First-principles data

Task: estimate the LDA result for LiCrNbO₄ (space group Imma).
Answer: density 5.018 g/cm³, mean distance to the nearest neighbour 1.939 Å, lattice constant a 5.890 Å, lattice constant b 5.927 Å, lattice constant c 8.184 Å and mean distance from the Cr site to its 6 nearest neighbours 1.975 Å

Q: What does PBE give for ReMoO₆ (space group P4/mmm) (at 2.5 GPa)?
A: The density of states within about 0.2 eV of the Fermi level is 0.156 states/eV per atom.

Q: What does PBE+U give for Mg16Eu2Pt7 (space group Cmmm)?
A: The volume is 21 Å³ per atom.

Task: estimate the r2SCAN result for NaTiSSe (space group Pmm2) (+3% biaxial strain in the (001) plane).
Answer: largest spin moment on one atom 0.926 μB

Task: estimate the PBE result for a nanosheet of Bi₂Se₃ (+2% biaxial strain in its plane).
Answer: electron affinity 5.4 eV

Task: estimate the r2SCAN result for MnP-type NiSi (space group Pnma) (at 2 GPa).
Answer: longest distance from Si to its first shell of neighbours 2.636 Å and change in volume -1.101 %

Q: What does r2SCAN give for a nanosheet of CuF₂ (-1.2% biaxial strain in its plane)?
A: The electron affinity is 6.4 eV.

Q: What does r2SCAN+rVV10 give for Sn₆O (space group P3̄1c)?
A: The volume is 23 Å³ per atom.